| formula | symmetry | system | functional | remark | result | measured |
|---|---|---|---|---|---|---|
| boron nitride | Cmc21, #36 | neutral B interstitial, +1% biaxial strain in the (11-20) plane, 32-atom supercell | rSCAN | - | computed largest energy gap near the Fermi level 1.599 eV; computed HOMO-LUMO gap 0.390 eV | undoped BN (phase not stated): band gap 6.4 eV (300 K, indirect) |
| GaAlBiAs | I212121, #24 | - | DFT (r2SCAN) | doubtful: it includes the strain energy of another functional's geometry | GaAlBi2–GaAlAs2 mixing energy (P-4m2 endmembers as reference) 33.62 meV/atom | - |
| monoclinic zinc tungstate(001) | - | 7.5 Å slab | DFT-PBEsol | - | electron affinity χ 5.06 eV | - |
| α-quartz silicon dioxide(0001) | - | 11.0 Å slab | DFT-PBEsol | - | electron affinity χ 4.73 eV | SiO2 (amorphous): electron affinity 0.9 eV (300 K, approximate) |
| CaMn2P2(11-20) | P-3m1, #164 | 3.7 Å slab | PET-OMat-S (machine-learned potential) | - | γ_surf 1.09 J m⁻² | - |
| ordered Sn0.5Ge0.5(110) | F-43m, #216 | H-terminated 11.0 Å slab | PW91 | - | electron affinity χ 4.27 eV | - |
| ordered Hf0.5Ti0.5SSe | Pm, #6 | - | DFT (LDA) | doubtful: it includes the strain energy of another functional's geometry | formation enthalpy -1.48 eV per atom | - |
| Si5C3 | P-43m, #215 | - | DFT-PBEsol | - | atomic volume 12.5 Å³/atom | - |
| Bi2Ta3NbGe4Sb2 | I4mm | - | PET-OMat-S (machine-learned potential) | - | formation enthalpy -0.09 eV per atom | - |
| L12 TiZn3(111) | Pm-3m, #221 | 11.1 Å slab | DFT-PBEsol | - | γ_surf 1.65 J m⁻² | - |
| ordered Y2Se0.5S0.5Te2(100) | Imm2, #44 | 8.9 Å slab | DFT (LDA) | - | nearest-neighbor distance averaged over all atoms 2.792 Å; distance between the top and bottom atomic planes of the slab 7.375 Å; min. internuclear distance 2.452 Å | - |
| ordered CuIn0.5Al0.5O2(11-20) | P-3m1, #164 | 4.7 Å slab | PBE+U+D3(BJ) | doubtful: it includes the strain energy of another functional's geometry | γ_surf 1.33 J m⁻² | - |
| LiCoAs | P4/nmm, #129 | - | DFT-PBEsol | - | a 3.691 Å; lattice constant c 6.068 Å; mass per unit volume 5.656 g/cm3; nearest-neighbor distance averaged over all atoms 2.431 Å; min. internuclear distance 2.318 Å | - |
| RbAuI3(100) | C2/m, #12 | 11.7 Å slab | rVV10 | - | IP 5.19 eV | - |
| PbSnSe2 | R-3m | (11-20) surface, 4.3 Å film | DFT-PBE | - | electron affinity χ 3.41 eV | - |
| Ni3Fe4Pd2Co3 | P321, #150 | - | DFT-PBE | - | magnetization M 1.55 Bohr magnetons per atom | - |
| In2AsSb | P3m1 | - | DFT-PBEsol | - | formation enthalpy -0.11 eV per atom | - |
| PdCd2Al | Pm | - | DFT (r2SCAN) | doubtful: it includes the strain energy of another functional's geometry | formation enthalpy -0.27 eV per atom | - |
| ordered Sn0.5Si0.5 | I-4m2, #119 | - | DFT-PBE | - | formation enthalpy 0.36 eV per atom | - |
| cubic zirconium oxysulfide | - | - | MACE-MPA-0 (machine-learned potential) | - | formation enthalpy -2.55 eV per atom | - |
| InAl2N3 | Cm, #8 | - | DFT-PBEsol | - | mass per unit volume 4.847 g/cm3; nearest-neighbor distance averaged over all atoms 1.927 Å; a 16.93 Å; b-axis length 3.233 Å; lattice constant c 5.278 Å; β angle of the conventional unit cell 90.26 ° | - |
| brucite H2MgO2 | - | neutral H vacancy, cell size N_atoms = 45 | vdW-DF | - | total spin moment per cell 1 μ_B; maximum spin magnetic moment on a single atom 0.776 μ_B | - |
| CdZnSeTe | P3m1 | V substituting for Zn (next to 1 Se and 3 Te), 1 in 8 | MACE-MPA-0 (machine-learned potential) | - | substitution energy 1.49 eV | - |
| RbAgHfTe3 | P21/m | (001) surface, 10.0 Å film | LAK | - | electron affinity χ 4.02 eV | - |
| calcium orthoplumbate(010) | Pbam, #55 | 14.6 Å slab | DFT (r2SCAN) | - | γ_surf 1.23 J m⁻² | - |
| 4H-silicon carbide | P63mc, #186 | - | rev-vdW-DF2 | doubtful: it includes the strain energy of another functional's geometry | formation enthalpy -0.29 eV per atom | formation enthalpy -66.6 kJ/mol (4H) |
| hieratite (potassium silicofluoride) | - | neutral F vacancy, cell size N_atoms = 36 | PBE+D3 | - | total spin moment per cell 1 μ_B; maximum spin magnetic moment on a single atom 0.754 μ_B | - |
| CsCl-type LiPd | Pm-3m, #221 | Ag atom occupying a Pd lattice site, sublattice concentration 1/16 | DFT-PBEsol | - | density of electronic states g(E) within roughly 0.4 eV on either side of the Fermi level 0.296 states/eV per atom | - |
| polar orthorhombic zirconium oxide(100) | - | 10.5 Å slab | PW91 | - | IP 7.21 eV | - |
| Sn2ZnO3 | P21/m | - | PBE+D3(BJ) | doubtful | hole conductivity effective mass (directional harmonic mean) 1.720 mₑ | - |
| WMo2S4Se2 | Cm | - | HSE06@PBE | - | computed minimum direct band gap 1.972 eV | - |
| ordered TaWSe3.5Te0.5 | P1, #1 | I atom occupying a Se lattice site (site 6 of 7), sublattice concentration 1/14 | r²SCAN+D3(BJ) | doubtful | lattice constant c 13.71 Å | - |